Calculated properties

Cu1 Pb2 Tl2 (space group P4bm) was studied in DFT (r2SCAN), where its modulus of rigidity equals 7 GPa and its modulus of elasticity equals 20 GPa.
Within DFT (r2SCAN), Ga2 Ti1 Zn1 (space group P4/mmm) is found to have a modulus of rigidity of 77 GPa and a modulus of elasticity of 190 GPa.
Within DFT (r2SCAN), Ba1 Ca1 Li4 N6 Si2 Sr1 (space group C2) is found to have a modulus of rigidity of 61 GPa and a modulus of elasticity of 151 GPa.
Within r2SCAN+U, Ag1 Ba4 Mo5 O20 (space group P-1) is found to have a modulus of rigidity of 22 GPa and a modulus of elasticity of 56 GPa.